Calculated properties

* Sm-type elemental lithium, (0001) facet, slab thickness = 14.9 Å: MEAM (force field) γ_surf 0.4 J m⁻²
* InGa3N2As2 (R3m, rhombohedral), (11-20) facet, slab thickness = 9.1 Å: PBEsol γ_surf 0.0 J m⁻²
* Rh7In3 (C2/m, monoclinic), (110) facet, slab thickness = 7.7 Å: PBEsol γ_surf 2.0 J m⁻²
* Li2BrI (I-42d, tetragonal), (110) facet, slab thickness = 6.4 Å: SevenNet-l3i5 (machine-learned potential) γ_surf 0.1 J m⁻²
* Ti3Co2Cu (P-3m1, trigonal), (11-20) facet, slab thickness = 8.4 Å: r²SCAN (remark: doubtful) γ_surf 2.1 J m⁻²
* BeZnSn2As4 (I-4, tetragonal), (100) facet, slab thickness = 5.7 Å: LDA (remark: doubtful: it includes the strain energy of another functional's geometry) γ_surf 0.9 J m⁻²
* Sc4CoCu3 (P4/mmm), (110) surface, 6.7 Å film: SevenNet-l3i5 (machine-learned potential) γ_surf 1.0 J m⁻²
* SrCaTi2O6 (I-42m), (100) surface, 10.8 Å film: MACE-MPA-0 (machine-learned potential) γ_surf 0.8 J m⁻²
* TaNi (P4/nmm, tetragonal), (001) facet, slab thickness = 11.5 Å: r2SCAN+rVV10 γ_surf 3.8 J m⁻²
* TaPt (P4/mmm, tetragonal), (110) facet, slab thickness = 5.9 Å: PBEsol γ_surf 2.8 J m⁻²
* V2Mo3 (R-3m, rhombohedral), (10-11) facet, slab thickness = 7.2 Å: r²SCAN γ_surf 3.4 J m⁻²
* RhCu3Ga3 (P63/m, hexagonal), (0001) facet, slab thickness = 8.2 Å: HSE06 (remark: doubtful: it includes the strain energy of another functional's geometry) γ_surf 1.0 J m⁻²
* Ti2Cu3Al (Cmmm), (100) surface, 8.3 Å film: r²SCAN (remark: doubtful: it includes the strain energy of another functional's geometry) γ_surf 1.7 J m⁻²
* HfRhPtIn (I-4m2, tetragonal), (100) facet, slab thickness = 4.2 Å: r2SCAN+SOC (remark: doubtful: it includes the strain energy of another functional's geometry) γ_surf 1.7 J m⁻²
* SnHg3Se4 (I-42m, tetragonal), (100) facet, slab thickness = 6.3 Å: r²SCAN γ_surf 0.2 J m⁻²
* AgIn8 (I4/mmm, tetragonal), (100) facet, slab thickness = 14.7 Å: PBEsol γ_surf 0.5 J m⁻²
* BaPd2Ga (P63/mmc, hexagonal), (10-10) facet, slab thickness = 11.4 Å: PBEsol γ_surf 1.2 J m⁻²
* Al5P2Sb3 (Imm2, orthorhombic), (100) facet, slab thickness = 8.3 Å: LDA (remark: doubtful: it includes the strain energy of another functional's geometry) γ_surf 0.8 J m⁻²
* LiRuO3 (P21/m, monoclinic), (001) facet, slab thickness = 7.1 Å: r²SCAN γ_surf 0.9 J m⁻²
* strontium dioxide (Immm, orthorhombic), (110) facet, slab thickness = 9.1 Å: MACE-MPA-0 (machine-learned potential) γ_surf 0.4 J m⁻²
* CaLa2Ni2 (Cmmm, orthorhombic), (100) facet, slab thickness = 8.3 Å: MACE-MPA-0 (machine-learned potential) (remark: doubtful: the cells may differ in a second way, such as a distortion that only some of them made, so their differences needn't come from the stated change) γ_surf 0.6 J m⁻²
* Ti6RhCu (I4/mmm), (100) surface, 4.3 Å film: PBEsol γ_surf 2.0 J m⁻²
* potassium difluorodioxoiodate (Pca21, orthorhombic), (100) facet, slab thickness = 8.3 Å: PBEsol γ_surf 0.2 J m⁻²
* SrPdRuGe2 (I-4m2), (100) surface, 8.4 Å film: HSE06 (remark: doubtful: it includes the strain energy of another functional's geometry) γ_surf 1.3 J m⁻²